Q: What does r2SCAN+SOC give for a neutral vacant Cu site (site 3 of 3) in AuCu6Sn5 in P-6m2 (36-atom host supercell)?
A: The density of states within about 0.4 eV of the Fermi energy is 0.352 states/eV per atom.

Task: estimate the r2SCAN+SOC result for a Pt substitutional on Au in AuCu I (on 1 of 16 sublattice sites).
Answer: density of states within about 0.4 eV of the Fermi energy 0.271 states/eV per atom

Q: What does LDA+SOC give for neutral In on the Sc site in Sc3Ru2In3 in P31m (24-atom host supercell)?
A: The density of states within about 0.4 eV of the Fermi energy is 0.700 states/eV per atom.

Q: What does LDA give for Mg4LaCu in P-62m?
A: The density of states within about 0.4 eV of the Fermi energy is 0.678 states/eV per atom.

Q: What does vdW-DF-cx give for neutral interstitial Mo in Mo2SnSe6 in Cm (27-atom host supercell) (remark: doubtful: the average over energy may be far from the value at the Fermi level itself, and can even change the other way)?
A: The density of states within about 0.4 eV of the Fermi energy is 0.231 states/eV per atom.

Q: What does optB88-vdW give for a neutral vacant Ga site (7-fold site) in BaCoGa4 in Pmma (24-atom host supercell)?
A: The density of states within about 0.4 eV of the Fermi energy is 0.567 states/eV per atom.

Task: estimate the r²SCAN result for neutral Zr on the Sb site (5-fold site) in Zr2PdSb3 in P-4m2 (24-atom host supercell).
Answer: density of states within about 0.4 eV of the Fermi energy 0.572 states/eV per atom

Task: estimate the PBEsol result for Nb4AlB in P4/mcc.
Answer: density of states within about 0.4 eV of the Fermi energy 0.572 states/eV per atom, VRH shear modulus G 106.1 GPa, modulus of elasticity (Hill average) 268.9 GPa, C11 285.0 GPa, C12 156.2 GPa and C13 130.3 GPa

Q: What does HSE06 give for Pd4Ni4Pt in I4/mmm?
A: The density of states within about 0.4 eV of the Fermi energy is 0.445 states/eV per atom, the spin polarization near the Fermi level is -49.69 %, the maximum local spin moment is 1.217 μB and the mixing enthalpy with respect to I4/mmm Pd4Ni5 and I4/mmm Pd4Pt5 is -38.62 meV/atom.

Task: estimate the GFN1-xTB (tight binding) result for a neutral vacant Se site (site 2 of 5) in ordered PtS0.5Se1.25Te0.25 in P3m1 (36-atom host supercell).
Answer: density of states within about 0.4 eV of the Fermi energy 0.354 states/eV per atom

Task: estimate the r2SCAN+SOC result for a neutral Bi-on-Au antisite in AuSnBi in F-43m (24-atom cell).
Answer: density of states within about 0.4 eV of the Fermi energy 0.378 states/eV per atom

Task: estimate the HSE06 result for Hf4Ti2CN5 in P1.
Answer: density of states within about 0.4 eV of the Fermi energy 0.263 states/eV per atom

Task: estimate the PBEsol result for SnCdSTe in Pmmn.
Answer: density of states within about 0.4 eV of the Fermi energy 0.206 states/eV per atom

Task: estimate the r²SCAN result for ordered Hf0.5Ti1.5Ga in Pmc21.
Answer: density of states within about 0.4 eV of the Fermi energy 1.010 states/eV per atom

Task: estimate the PBEsol result for neutral Ti on the Ta site (site 1 of 2) in Ta2TiSi3C6 in P3m1 (36-atom host supercell).
Answer: density of states within about 0.4 eV of the Fermi energy 0.310 states/eV per atom

Q: What does BEEF-vdW give for a neutral La vacancy in La2Au4Ga3Sb in P-4m2 (30-atom cell)?
A: The density of states within about 0.4 eV of the Fermi energy is 0.542 states/eV per atom.